Computed values

compound, symmetry, case, functional, calculated electronic band gap [eV]
K3W4O12, Im-3m, +2% uniaxial strain along [001], PBEsol, 0.00
GeSiN2O, Cm, +1.5% biaxial strain in the (001) plane, HSE06@PBE, 5.16